Simulation summary

Zn2PN3 (space group Cmc21) was studied in diffusion Monte Carlo on cohesion (with LDA's fixed nodes), where its cohesive energy by diffusion Monte Carlo equals 3.95 eV per atom.
Within r²SCAN, Zn4Pd4Gd3 (space group Immm) is found to have a bulk modulus of 99 GPa.
wulfenite (lead molybdate) (space group I4_1/a) was studied in HSE, where its calculated band gap equals 3.74 eV.
RuMgLaBaO6 (space group I-4) was studied in r²SCAN, where its energy of formation equals -2.65 eV per atom.